Calculated properties

| compound | space group | system | functional | remark | result |
|---|---|---|---|---|---|
| Ni₄PdCo | Cmmm, #65 | (001) in-plane biaxial strain of +2.25% | PET-OMat-S (machine-learned potential) | - | energy relative to the unstrained cell 7.755 meV/atom; mean in-plane stress, positive in tension 4.490 GPa |
| Cr3Si | Fm-3m | -0.8% uniaxial strain along [001] | SevenNet-0 (machine-learned potential) | - | energy relative to the unstrained cell 0.244 meV/atom; uniaxial stress, positive in tension -0.869 GPa |
| BaFe2C2 | I4/mmm | +3% biaxial strain in the (001) plane, other dimensions held | MACE-MPA-0 (machine-learned potential) | - | energy relative to the unstrained cell 25.96 meV/atom; mean in-plane stress, positive in tension 9.580 GPa |
| B1 TiC | - | +1.5% [110] uniaxial strain, lateral dimensions fixed | PET-OMat-S (machine-learned potential) | - | energy relative to the unstrained cell 3.081 meV/atom; uniaxial stress, positive in tension 6.339 GPa |
| ZnO | F4̄3m, #216 | -1.6% uniaxial deformation along [110] | Tersoff (force field) | - | energy relative to the unstrained cell 1.670 meV/atom; uniaxial stress, positive in tension -3.038 GPa |
| ScGe₂ | Cmcm, #63 | +3.6% [001] uniaxial strain, lateral dimensions fixed | PET-OMAD-S (machine-learned potential) | - | energy relative to the unstrained cell 11.08 meV/atom; uniaxial stress, positive in tension 5.399 GPa |
| SeO2 | P42/mbc | +0.75% shear strain between [110] and [001] | SevenNet-0+D3(BJ) (machine-learned potential) | - | energy relative to the unstrained cell -0.522 meV/atom; shear stress -0.080 GPa |
| AcCsF₄ | P4/mmm, #123 | +1% uniaxial deformation along [001] | SevenNet-l3i5 (machine-learned potential) | - | energy relative to the unstrained cell 0.394 meV/atom; uniaxial stress, positive in tension 0.583 GPa |
| Al₂ScYN₄ | R3m, #160 | (101̄0) in-plane biaxial strain of -1.6% | SevenNet-0 (machine-learned potential) | - | energy relative to the unstrained cell 3.903 meV/atom; mean in-plane stress, positive in tension -3.973 GPa |
| gupeiite (Fe₃Si) | - | -3.6% [110] uniaxial strain, lateral dimensions fixed | HSE06 | doubtful: the reference from which the result counts may be unsound | energy relative to the unstrained cell -38.50 meV/atom; uniaxial stress, positive in tension -1.955 GPa |
| GaIn₂AsSb₂ | P3m1, #156 | (0001) in-plane biaxial strain of -0.75% | PBEsol | - | energy relative to the unstrained cell 1.064 meV/atom; mean in-plane stress, positive in tension -0.766 GPa |
| IrSbP | P21/c | +1.5% biaxial strain in the (001) plane | r2SCAN | - | energy relative to the unstrained cell 9.773 meV/atom; mean in-plane stress, positive in tension 5.415 GPa |